First-principles data

- V₄P₇ (space group P4̄m2): r2SCAN meta-GGA volumetric mass density 4.66 g cm⁻³, E_hull (compound itself excluded from the hull) 196 meV atom⁻¹, cohesive energy E_c 4.36 eV atom⁻¹, N(E_F) 0.24 per eV per atom
- HgBe₅I₁₂ (space group C2): r2SCAN meta-GGA volumetric mass density 4.18 g cm⁻³, E_hull (compound itself excluded from the hull) 6 meV atom⁻¹, cohesive energy E_c 2.53 eV atom⁻¹